Ru(EtCp)2 adsorbed on bare monoclinic WO3(001), not dissociated, surface concentration 0.92E14 cm-2
functional: r²SCAN+rVV10
remark: the gap nearly closes, so it's sensitive to the cell and method
shortest nonbonded C···W distance between adsorbate C and surface W: 3.15 Å
largest Ru-C bond length change upon adsorption: 0.032 Å